First-principles data

* wurtzite GaN with Lu on 16.7% of the cation sites, stress-free, one quasi-random Ga40Lu8N48 cell, single domain: HSE06 (remark: not checked against measurements) elastic constant C11 304 GPa, elastic constant C12 132 GPa, elastic constant C13 113 GPa, elastic constant C33 294 GPa, elastic constant C44 84 GPa
* polar orthorhombic (Pca21) HfO2 with Ba on 3.12% of the cation sites and compensating vacancies on 1.56% of the O sites, (111) film at -3% biaxial strain, one quasi-random Hf31BaO63 cell, single domain, axis 1 the long one and 3 along the polarization as counted from fluorite: PBEsol (remark: not checked against measurements) elastic constant C11 427 GPa, elastic constant C22 375 GPa, elastic constant C33 355 GPa, elastic constant C23 126 GPa, elastic constant C13 139 GPa, elastic constant C12 177 GPa